With PBEsol, we obtain for FePtMnNi$_{5}$ (space group P4/mmm) a wavenumber of the lowest-lying optical phonon at the Brillouin zone centre (negative if imaginary) of 123.9 cm^-1. With PBEsol, we obtain for Li$_{4}$SrSb$_{2}$ (space group R$\bar{3}$m) a wavenumber of the lowest-lying optical phonon at the Brillouin zone centre (negative if imaginary) of 65.21 cm^-1, an average ε$_{∞}$ of 9.589 and a polarization-averaged long-wavelength refractive index of 3.097. Calculations on Ta$_{5}$Nb (space group Cmmm) with r2SCAN yield a wavenumber of the lowest-lying optical phonon at the Brillouin zone centre (negative if imaginary) of 79.26 cm^-1. Calculations on GaAl$_{3}$AsP$_{3}$ (space group P3m1) with r2SCAN yield a wavenumber of the lowest-lying optical phonon at the Brillouin zone centre (negative if imaginary) of 66.41 cm^-1. Calculations on ScGaAl$_{2}$N$_{4}$ (space group P3m1) with LDA yield a wavenumber of the lowest-lying optical phonon at the Brillouin zone centre (negative if imaginary) of 113.4 cm^-1. Calculations on Sc2ZrZn (space group P4/mmm) with PET-MAD-S 1.6 (machine-learned potential) yield a wavenumber of the lowest-lying optical phonon at the Brillouin zone centre (negative if imaginary) of 115.2 cm^-1. Calculations on wurtzite BeS with r2SCAN yield a wavenumber of the lowest-lying optical phonon at the Brillouin zone centre (negative if imaginary) of 165.8 cm^-1, an average lattice thermal conductivity at 300 K of 120.4 W/m-K, an in-plane (⊥ c) lattice thermal conductivity at 300 K of 121.2 W/m-K, a phonon thermal conductivity along the c-axis at 300 K of 118.8 W/m-K and an average lattice thermal conductivity of the isotopically pure crystal at 300 K of 129.4 W/m-K. Calculations on NaIn$_{3}$As$_{2}$Te$_{2}$ (space group P$\bar{4}$m2) with r2SCAN yield a wavenumber of the lowest-lying optical phonon at the Brillouin zone centre (negative if imaginary) of 26.56 cm^-1. With PBEsol, we obtain for SiO$_{2}$ (space group Ibam) (uniaxially strained by -2.4% along [100]) a wavenumber of the lowest-lying optical phonon at the Brillouin zone centre (negative if imaginary) of -40.20 cm^-1, an average ε$_{∞}$ of 2.467 and a polarization-averaged long-wavelength refractive index of 1.571. Measurements on unstrained SiO2 (amorphous) find an electronic permittivity of 2.25. Measurements on unstrained SiO2 (amorphous, fused silica) find a refractive index of 1.459 (fiber). With Stillinger-Weber (force field), we obtain for Zn$_{3}$Hg$_{3}$SeTe$_{5}$ (space group Pmm2) a wavenumber of the lowest-lying optical phonon at the Brillouin zone centre (negative if imaginary) of 27.99 cm^-1. Calculations on Mg$_{2}$Al$_{2}$S$_{3}$Te$_{2}$ (space group P$\bar{3}$m1) (4.5 GPa) with HSE06+D3 yield a wavenumber of the lowest-lying optical phonon at the Brillouin zone centre (negative if imaginary) of 40.22 cm^-1. Calculations on InGeTe$_{2}$ (space group R$\bar{3}$m) with LDA yield a wavenumber of the lowest-lying optical phonon at the Brillouin zone centre (negative if imaginary) of 64.04 cm^-1. Calculations on TiNbN$_{2}$ (space group Pmm2) with PBEsol yield a wavenumber of the lowest-lying optical phonon at the Brillouin zone centre (negative if imaginary) of 223.1 cm^-1, an electron-phonon coupling constant λ of 0.391 and a conduction-electron mean free path at 300 K of 4.639 nm. With HSE06+D3(BJ), we obtain for In3GaSe3S (space group Cm) (+1.5% uniaxial strain along [001]) a wavenumber of the lowest-lying optical phonon at the Brillouin zone centre (negative if imaginary) of 45.03 cm^-1. Calculations on BaAu$_{3}$Si (space group R3m) with PET-MAD-S 1.6 (machine-learned potential) yield a wavenumber of the lowest-lying optical phonon at the Brillouin zone centre (negative if imaginary) of 25.45 cm^-1. Calculations on RbAgHfF6 (space group P312) with r2SCAN yield a wavenumber of the lowest-lying optical phonon at the Brillouin zone centre (negative if imaginary) of 15.10 cm^-1, an average ε$_{∞}$ of 2.015, a polarization-averaged long-wavelength refractive index of 1.420 and a double refraction (n$_{e}$ − n$_{o}$) of -0.061. With PBEsol, we obtain for VMo$_{3}$N$_{4}$ (space group P$\bar{3}$m1) a wavenumber of the lowest-lying optical phonon at the Brillouin zone centre (negative if imaginary) of 133.9 cm^-1, an ab-plane electron-phonon resistivity at 300 K of 16.37 μΩ·cm, a phonon contribution to the c-axis resistivity at 300 K of 52.81 μΩ·cm, an electron-phonon coupling constant λ of 0.708 and a conduction-electron mean free path at 300 K of 4.087 nm. Calculations on BaPtGe$_{3}$ (space group I4mm) with r2SCAN yield a wavenumber of the lowest-lying optical phonon at the Brillouin zone centre (negative if imaginary) of 95.57 cm^-1. With PBEsol, we obtain for CsRbAlInO$_{4}$ (space group P2/m) a wavenumber of the lowest-lying optical phonon at the Brillouin zone centre (negative if imaginary) of 39.87 cm^-1, an average ε$_{∞}$ of 4.178 and a polarization-averaged long-wavelength refractive index of 2.044. Calculations on SrCuRuGe$_{2}$ (space group I$\bar{4}$m2) with HISS yield a wavenumber of the lowest-lying optical phonon at the Brillouin zone centre (negative if imaginary) of 129.6 cm^-1. Calculations on SiGe (space group P2$_{1}$) (uniaxially strained by -3% along [100], zero transverse strain) with r2SCAN yield a wavenumber of the lowest-lying optical phonon at the Brillouin zone centre (negative if imaginary) of 73.85 cm^-1, an average ε$_{∞}$ of 21.46 and a polarization-averaged long-wavelength refractive index of 4.633. Calculations on Cd$_{2}$Sn$_{2}$SeTe$_{3}$ (space group R3m) with r2SCAN yield a wavenumber of the lowest-lying optical phonon at the Brillouin zone centre (negative if imaginary) of 24.96 cm^-1. With r2SCAN, we obtain for RbC2O2 (space group C2/m) (remark: doubtful: it relaxed to a cell whose proportions differ from the given one's by over 8%) a wavenumber of the lowest-lying optical phonon at the Brillouin zone centre (negative if imaginary) of 73.49 cm^-1, an average ε$_{∞}$ of 2.596 and a polarization-averaged long-wavelength refractive index of 1.611. With HSEsol, we obtain for ZrFeRhGa (space group F$\bar{4}$3m) ((001) plane strained biaxially by -0.75%) a wavenumber of the lowest-lying optical phonon at the Brillouin zone centre (negative if imaginary) of 199.2 cm^-1.